DFT results

* LiMgP (P63mc): GGA-PBEsol elastic constant C13 25.34 GPa, elastic constant C33 62.89 GPa, elastic constant C44 28.08 GPa, Poisson's ratio (Hill average) 0.245, longitudinal speed of sound in a polycrystal 6.773 km/s, transverse speed of sound in a polycrystal 3.934 km/s
* CdZn3Se3Te (R3m): DFT-LDA elastic constant C13 38.60 GPa, elastic constant C33 108.5 GPa, elastic constant C44 20.73 GPa, Poisson's ratio (Hill average) 0.324, longitudinal speed of sound in a polycrystal 4.094 km/s, transverse speed of sound in a polycrystal 2.090 km/s
* Zr2InGa (P4/mmm, No. 123): GGA-PBEsol elastic constant C13 77.83 GPa, elastic constant C33 176.8 GPa, elastic constant C44 85.28 GPa, Poisson's ratio (Hill average) 0.289, longitudinal speed of sound in a polycrystal 4.853 km/s, transverse speed of sound in a polycrystal 2.645 km/s
* AgCuAl2Se4 (I-42m, No. 121): HISS elastic constant C13 53.02 GPa, elastic constant C33 86.24 GPa, elastic constant C44 31.59 GPa, Poisson's ratio (Hill average) 0.330, longitudinal speed of sound in a polycrystal 4.520 km/s, transverse speed of sound in a polycrystal 2.277 km/s
* SnPtS4 (P-3m1, No. 164): rev-vdW-DF2 elastic constant C13 20.87 GPa, elastic constant C33 26.96 GPa, elastic constant C44 14.13 GPa, Poisson's ratio (Hill average) 0.238
* K2InH5 (P4/mmm, No. 123): N12 elastic constant C13 8.35 GPa, elastic constant C33 57.88 GPa, elastic constant C44 9.17 GPa, Poisson's ratio (Hill average) 0.244, longitudinal speed of sound in a polycrystal 3.639 km/s, transverse speed of sound in a polycrystal 2.117 km/s
* KGeAs (R3m, No. 160): GGA-PBEsol elastic constant C13 15.20 GPa, elastic constant C33 61.31 GPa, elastic constant C44 19.48 GPa, Poisson's ratio (Hill average) 0.227, longitudinal speed of sound in a polycrystal 4.107 km/s, transverse speed of sound in a polycrystal 2.441 km/s
* AsTeBr (P6_3mc, No. 186): rev-vdW-DF2 elastic constant C13 13.60 GPa, elastic constant C33 33.06 GPa, elastic constant C44 12.91 GPa, Poisson's ratio (Hill average) 0.245
* ZrNbRu (I4mm): HISS elastic constant C13 130.3 GPa, elastic constant C33 313.2 GPa, elastic constant C44 114.0 GPa, Poisson's ratio (Hill average) 0.267, longitudinal speed of sound in a polycrystal 6.222 km/s, transverse speed of sound in a polycrystal 3.507 km/s
* BaMgCu2 (R-3m): GGA-PBEsol elastic constant C13 18.53 GPa, elastic constant C33 57.52 GPa, elastic constant C44 12.02 GPa, Poisson's ratio (Hill average) 0.323, longitudinal speed of sound in a polycrystal 3.507 km/s, transverse speed of sound in a polycrystal 1.792 km/s
* SrMgTl2Cl6 (R-3, No. 148): GGA-PBEsol elastic constant C13 17.59 GPa, elastic constant C33 28.70 GPa, elastic constant C44 10.08 GPa, Poisson's ratio (Hill average) 0.348, longitudinal speed of sound in a polycrystal 2.913 km/s, transverse speed of sound in a polycrystal 1.406 km/s
* SrHOI (P6_3mc, No. 186): GGA-PBEsol elastic constant C13 16.29 GPa, elastic constant C33 63.63 GPa, elastic constant C44 7.96 GPa, Poisson's ratio (Hill average) 0.324, longitudinal speed of sound in a polycrystal 3.436 km/s, transverse speed of sound in a polycrystal 1.754 km/s
* Co4Ga3Ge (P4/mmm, No. 123): GGA-PBEsol elastic constant C13 165.0 GPa, elastic constant C33 245.3 GPa, elastic constant C44 78.17 GPa, largest spin moment on one atom 0.579 μB, Poisson's ratio (Hill average) 0.356, longitudinal speed of sound in a polycrystal 5.439 km/s
* Cd3Zn3S4Se2 (P3m1, No. 156): GGA-PBEsol elastic constant C13 43.65 GPa, elastic constant C33 117.4 GPa, elastic constant C44 18.47 GPa, Poisson's ratio (Hill average) 0.345, longitudinal speed of sound in a polycrystal 4.348 km/s, transverse speed of sound in a polycrystal 2.114 km/s
* LaRhNiZn (R3m, No. 160): GGA-PBEsol elastic constant C13 50.38 GPa, elastic constant C33 127.7 GPa, elastic constant C44 17.27 GPa, Drude plasma energy (mean over directions) 4.307 eV, Drude plasma energy (in the basal plane) 4.730 eV, Drude plasma energy (along c) 3.304 eV
* WMoRh2 (I4/mmm, No. 139): GGA-PBEsol elastic constant C13 208.3 GPa, elastic constant C33 517.7 GPa, elastic constant C44 206.0 GPa, Drude plasma energy (mean over directions) 7.185 eV, Drude plasma energy (in the basal plane) 7.325 eV, Drude plasma energy (along c) 6.895 eV
* Ge2Bi2STe4 (R3m, No. 160): rVV10 elastic constant C13 20.15 GPa, elastic constant C33 43.57 GPa, elastic constant C44 6.76 GPa, Poisson's ratio (Hill average) 0.363
* PtCu2In (P4/mmm, No. 123): GGA-PBEsol elastic constant C13 142.1 GPa, elastic constant C33 188.6 GPa, elastic constant C44 71.73 GPa, Drude plasma energy (mean over directions) 6.649 eV, Drude plasma energy (in the basal plane) 7.146 eV, Drude plasma energy (along c) 5.520 eV
* Ag2ZnI4 (P-42m): GFN1-xTB (tight binding) elastic constant C13 13.08 GPa, elastic constant C33 24.18 GPa, elastic constant C44 10.42 GPa, Poisson's ratio (Hill average) 0.301, longitudinal speed of sound in a polycrystal 2.227 km/s, transverse speed of sound in a polycrystal 1.187 km/s
* Cd2Mg4S3Se3 (P3m1, No. 156): GGA-PBEsol elastic constant C13 37.19 GPa, elastic constant C33 82.32 GPa, elastic constant C44 13.96 GPa, Poisson's ratio (Hill average) 0.361, longitudinal speed of sound in a polycrystal 4.526 km/s, transverse speed of sound in a polycrystal 2.110 km/s
* TiSi2C3 (P3m1, No. 156): HSE elastic constant C13 91.87 GPa, elastic constant C33 451.7 GPa, elastic constant C44 41.76 GPa, Poisson's ratio (Hill average) 0.306
* In2AlP2As (P3m1, No. 156): GGA-PBEsol elastic constant C13 37.83 GPa, elastic constant C33 129.8 GPa, elastic constant C44 29.85 GPa, Poisson's ratio (Hill average) 0.285, Vickers hardness (empirical estimate) 5.169 GPa, longitudinal speed of sound in a polycrystal 5.069 km/s
* Cd3ZnSeTe3 (R3m): GGA-PBEsol elastic constant C13 30.65 GPa, elastic constant C33 78.62 GPa, elastic constant C44 13.55 GPa, Poisson's ratio (Hill average) 0.342, longitudinal speed of sound in a polycrystal 3.390 km/s, transverse speed of sound in a polycrystal 1.662 km/s
* HfNbZnIn (P4mm, No. 99): HSE elastic constant C13 81.23 GPa, elastic constant C33 189.9 GPa, elastic constant C44 93.27 GPa, Poisson's ratio (Hill average) 0.287, longitudinal speed of sound in a polycrystal 4.542 km/s, transverse speed of sound in a polycrystal 2.483 km/s